Calculated properties

We ran hybrid DFT (HSE06) on orthorhombic Sc₃CAs (Cmcm, No. 63) and found that its theoretical band gap is 0.00 eV.
We ran hybrid DFT (HSE06) on orthorhombic Al₃GaN₂PSb (Amm2, No. 38) (remark: doubtful: it includes the strain energy of another functional's geometry) and found that its energy of mixing ΔE_mix (reference states: Ga₄N₂PSb and Al₄N₂PSb, both in space group Amm2) is -1.663 meV atom⁻¹.